Calculated properties

Nb<sub>3</sub>AuZn [P2<sub>1</sub>3]; r²SCAN; volume 17 Å³/atom